Calculated properties

Task: estimate the PBEsol (partly with r²SCAN force constants) + T-matrix and Boltzmann transport result for the Ce$_{C}$ defect in carbon (C) (space group Fd$\bar{3}$m, No. 227) (uncharged) (remark: the same calculation in r2SCAN missed its lab check; rough, as it's largely extrapolated to long waves; from a small supercell, whose images affect the defect strongly).
Answer: lattice thermal conductivity at 300 K (1e21 defects/cm³) 69.7 W/(m K)

Task: estimate the r²SCAN+rVV10 result for the reaction SiMe2Cl2 → SiMe2Cl* + Cl* (SiMe2Cl2 = dichlorodimethylsilane) on clean (100)-oriented TiN surface (1.16 nm² surface unit cell) (remark: not checked against measurements).
Answer: reaction energy (from the separated reactants to the adsorbed products) -1.73 eV

Task: estimate the optB88-vdW//r²SCAN+rVV10 result for the reaction Ru(acac)2(CO)2 → Ru(acac)2(CO)* + CO (Ru(acac)2(CO)2 = bis(acetylacetonato)dicarbonylruthenium) on β-Si$_3$N$_4$(0001) with 6.0 OH/nm² and 6.0 NH/nm² (1.50 nm² surface unit cell) (remark: not checked against measurements; the slab has a lower form).
Answer: reaction energy (from the separated reactants to the adsorbed products) 0.05 eV, reaction energy (from the separated reactants to the separated products) 0.31 eV and desorption energy of the gaseous product 0.26 eV

Q: What does B2GP-PLYP-D3(BJ)//ωB97X-D3(BJ) give for gaseous NiCp (name: (cyclopentadienyl)nickel)?
A: The vertical ionization energy is 7.35 eV.

Q: What does r2SCAN give for an O atom (bonded to 1 In, 1 Ga and 2 Zn at 1.92 to 2.37 Å) in amorphous multicomponent oxide with In, Ga and Zn cations in a mole ratio of 4:2:3 (defect-free, melt-quenched sample 4) (remark: such values missed their lab check; a learned potential made the glass)?
A: The quadrupole coupling C_Q of ¹⁷O is -2.17 MHz and the field-gradient asymmetry η is 0.12.

Task: estimate the HSE06 ΔSCF on r²SCAN+rVV10 geometries result for a Ga atom (bonded to 3 C, and to O of the surface) of intact adsorbed GaMe3 on α-cristobalite SiO2(101) with 4.9 single silanols per nm² (coverage 0.61 per nm²) (remark: its lab check passed, but had no case like this; its calibration, in a metal, may not carry over).
Answer: core-level Ga 2p3/2 binding energy (from the vacuum level of the adsorbate-free surface, calibrated to one measured line) 1121.95 eV

Task: estimate the PBEsol (partly with r²SCAN force constants) + T-matrix and Boltzmann transport result for H on As's site in zinc-blende GaAs (space group F-43m) (charge -2, H relaxed off the site, like an interstitial beside a vacancy, no free-carrier scattering, 1e20 defects/cm³, 300 K, relaxation-time approximation) (remark: the same calculation in r2SCAN missed its lab check on dopants that give free carriers; the defect's scattering is probably a little low; may not be converged in the phonon mesh; from a small supercell, whose images affect the defect strongly; rough, as an atom is too loosely held to be harmonic; rough, as it relaxed to another structure than r2SCAN's; that move may be an artifact of one k-point; rough, as its distortion may be an artifact of one k-point).
Answer: phonon frequency (below which 50% of the heat is carried) 1.9 THz and phonon mean free path (below which 50% of the heat is carried) 29 nm

Task: estimate the r2SCAN result for the (111) surface plane of molybdenum (Mo) (space group Im$\bar{3}$m, No. 229) (Mo atom 2.45 Å beneath the top atom of a relaxed 1×1 slab, 15.5 Å thick, cleaved across a 0.91 Å interlayer gap).
Answer: outward displacement from the bulk site 0.01 Å, lateral displacement from the bulk site 0.00 Å, Bader charge 0.10 e and shortest Mo-Mo distance 2.446 Å